Simulation summary

We ran r2SCAN+rVV10 on the reaction O-H* + MoCl5 → O-MoCl4* + HCl at a full inhibitor layer of trimethoxy(propyl)silane (bound by Si(nPr)(OMe)3 + H* → SiC5H13O2* + CH4O; 2.8 per nm²) on OH-terminated amorphous SiO2 (4.1 OH nm⁻²) (1.45 nm² surface unit cell) (remark: one patch of a glass that a learned potential made; the slab has a lower form) and found that its Bader atomic charge of the O atom taking part in the reaction, at the transition state is -1.39 e, its Bader atomic charge of the H atom taking part in the reaction, at the transition state is 0.49 e, its Bader atomic charge of the Mo atom taking part in the reaction, at the transition state is 2.18 e and its Bader atomic charge of the Cl atom taking part in the reaction, at the transition state is -0.42 e.